diamond cubic Si (Fd-3m), Ti on Si's site, charge -1, spin 1/2, about D2d symmetry, nucleus: Ti with 4 Si at 2.50 Å, part of the defect and with the most spin by PBEsol on HSE06 geometries (remark: sensitive to the k-mesh) → net spin on the atom (in its Voronoi cell) 0.423 electrons